Simulation summary

Q: What does r2SCAN give for an O vacancy with added N near the interface of amorphous SiO2 on amorphous InGaZnO4 (2.2 Å into the amorphous InGaZnO4 from interface 1) (remark: one site in one model; the glass itself may hold the carrier; includes a wider rearrangement of the stack; the same calculation in HSE06 missed its lab check)?
A: The Fermi level above the amorphous InGaZnO4 VBM at which charge states +2 and -1 have equal formation energy is 0.92 eV.